Neutral Ta on the Mo site (site 1 of 5) in Ta-Mo compound Ta3Mo5 (space group R3m) (supercell of 32 atoms) was studied in rVV10, where its density of states within about 0.4 eV of the Fermi level equals 0.602 states/eV per atom.
A Ti dopant on a Co site in Mn-Co-Ga compound Mn2CoGa (space group F-43m) (x_Ti = 12.5%) was studied in DFT (PBEsol) (remark: doubtful), where its density of states within about 0.4 eV of the Fermi level equals 0.684 states/eV per atom, its spin polarisation near the Fermi level equals 34.45 %, its net spin moment of the cell equals 12.4 μB and its largest spin moment on one atom equals 2.593 μB.
Within r2SCAN meta-GGA, an In dopant on a Ti site in Ti-Pt compound Ti3Pt (space group Pm-3n) (1/24 substitution) is found to have a density of states within about 0.4 eV of the Fermi level of 1.089 states/eV per atom.
Within HSE12, AlCuMg3PdY3 (space group P3) is found to have a density of states within about 0.4 eV of the Fermi level of 0.557 states/eV per atom.
Within DFT-LDA, neutral Ti on the vanadium site in Ti-V-Mo compound TiV4Mo3 (space group P4/mmm) (supercell of 32 atoms) is found to have a density of states within about 0.4 eV of the Fermi level of 1.271 states/eV per atom.
A neutral Se vacancy (site 5 of 8) in Nb2WMoSe8 (niobium tungsten molybdenum selenide) (space group P1) (supercell of 24 atoms) was studied in optB88-vdW (remark: doubtful: the cells may differ in a second way, such as a distortion that only some of them made, so their differences needn't come from the stated change), where its density of states within about 0.4 eV of the Fermi level equals 0.401 states/eV per atom.
A Mn dopant on a Cu site (site 2 of 3) in Y-Pd-Cu compound Y6PdCu5 (space group Cmmm) (1/15 substitution) was studied in r2SCAN meta-GGA, where its density of states within about 0.4 eV of the Fermi level equals 0.635 states/eV per atom, its spin polarisation near the Fermi level equals -3.52 %, its net spin moment of the cell equals 3.941 μB and its largest spin moment on one atom equals 4.310 μB.
Within TM, a P dopant on a S site in 2H-niobium disulfide (space group P63/mmc) (x_P = 25%) is found to have a density of states within about 0.4 eV of the Fermi level of 0.500 states/eV per atom.